Crystal, Symmetry, Case, Method, Remark, Result
chalcopyrite-type CuPN₂, -, "Pt replacing Cu (Pt_{Cu}), 1 in 8", r2SCAN+rVV10, -, net spin moment of the cell 1 μB; largest spin moment on one atom 0.510 μB
YScIn₄N₆, C2/m, -, DFT (PBEsol), doubtful, mean electronic relative permittivity 9.965; long-wavelength refractive index (mean over directions) 3.157
TaNi₆Zn, P6̄m2, "Al replacing Zn (Al_{Zn}), 1 in 6", DFT (r2SCAN), -, substitution energy -1.3 eV
CuSiF₆, P1̄, "neutral F vacancy (V_{F}) (site 1 of 3), 32-atom cell", DFT (PBEsol), -, net spin moment of the cell 3 μB; largest spin moment on one atom 0.661 μB
In₃Bi₃Te₅Se, Cm, -, hybrid DFT (HSE06), -, hole mass (harmonic mean over directions) 0.160 m_e
KLi₂F₃, I4/mmm, "(100) slab, 5.6 Å film", N12-SX, -, calculated smallest direct gap 7.515 eV
Ca4Sb2N, I4/mmm, "(100) surface, 11.8 Å film", DFT (r2SCAN), -, calculated band gap 0.0 eV
Sr₃Pd₄Sb₄, Immm, -, DFT (r2SCAN), -, density of states within about 0.4 eV of the Fermi level 0.444 states/eV per atom
HoPtSi, Pnma, "(100) slab, 3.5 Å film", MACE-MPA-0 (machine-learned potential), -, surface energy 1.3 J/m²
Cs₂RbScF₆, -, "(110)-oriented film, about 13 Å thick (on the ordered crystal's own axes), with H for the outermost F", hybrid DFT (HSE06), -, calculated smallest direct gap 4.026 eV
CaNiAsN, P4/nmm, -, MACE-MPA-0 (machine-learned potential), -, shear modulus (Hill average) 48.21 GPa; Young's modulus (Hill average) 126.0 GPa; elastic constant C11 160.2 GPa; elastic constant C12 47.20 GPa; elastic constant C13 92.82 GPa; elastic constant C33 241.8 GPa
Pd₂InGa, P4/mmm, "Cd replacing In (Cd_{In}), 1 in 8", DFT (r2SCAN), -, density of states within about 0.4 eV of the Fermi level 0.319 states/eV per atom